At the PBE0-D3(BJ)//ωB97X-D3(BJ) level, the gas-phase dissociative electron attachment e⁻ + Zr(CH2SiMe3)Cl3 → ZrCl3 + CH2SiMe3⁻ (remark: not checked against measurements) shows a thermochemical threshold at 0 K of 2.41 eV.

At the PBE0-D3(BJ)//ωB97X-D3(BJ) level, NbCl3⁺ formation from gas-phase NbOCl3 (e⁻ + NbOCl3 → NbCl3⁺ + O + 2e⁻) (remark: not checked against measurements) shows a thermochemical threshold at 0 K of 15.30 eV.

At the PBE0-D3(BJ)//ωB97X-D3(BJ) level, the gas-phase ion-pair formation e⁻ + GaMe2(tBu) → GaMe(tBu)⁺ + CH3⁻ + e⁻ (remark: not checked against measurements) shows a thermochemical threshold at 0 K of 8.86 eV.

According to CCSD(T)//ωB97X-D3(BJ), the gas-phase dissociative ionization e⁻ + GeH3(SMe) → GeH3 + SMe⁺ + 2 e⁻ (remark: not checked against measurements) has a thermochemical threshold at 0 K of 12.37 eV.

At the r²SCAN-D4//ωB97X-D3(BJ) level, the gas-phase dissociative electron attachment e⁻ + P(OMe) → P + OCH3⁻ (remark: not checked against measurements) shows a thermochemical threshold at 0 K of 1.80 eV.

According to r²SCAN-D4//ωB97X-D3(BJ), the gas-phase DEA reaction SiCl2I + e⁻ → SiCl2⁻ + I (remark: not checked against measurements) has a thermochemical threshold at 0 K of 0.36 eV.

According to r²SCAN-D4//ωB97X-D3(BJ), the gas-phase dissociative electron attachment e⁻ + SnMe2(NH2) → SnMe(NH2) + CH3⁻ (remark: not checked against measurements) has a thermochemical threshold at 0 K of 1.31 eV.

At the PBE0-D3(BJ)//ωB97X-D3(BJ) level, the dissociation of an isolated SnH2I2 molecule into SnHI2 and H⁻ upon capture of a free electron (remark: not checked against measurements) shows a thermochemical threshold at 0 K of 2.17 eV.